Calculated properties

r²SCAN predicts that Ba₃Co(CN)₃ (No. 176) has a net spin moment of 0.00 μ_B/atom.
r2SCAN+U+rVV10 predicts that FeMoBr₂Cl₄ (No. 15) has a net spin moment of 0.00 μ_B/atom.
r²SCAN predicts that GdMoC2 (Pnma) has a net spin moment of 0.00 μ_B/atom.
r2SCAN+U predicts that LiMoF₄ (No. 109) has a net spin moment of 0.00 μ_B/atom.
r²SCAN gives LuTaO4 (I41/a) a net spin moment of 0.00 μ_B/atom.
r²SCAN gives PaSbAs (No. 129) a net spin moment of 0.00 μ_B/atom.
r²SCAN predicts that VCr₂P₃ (No. 194) has a net spin moment of 0.00 μ_B/atom.
r2SCAN+U predicts that Li₃Fe₅O₈ (No. 12) has a net spin moment of 0.94 μ_B/atom.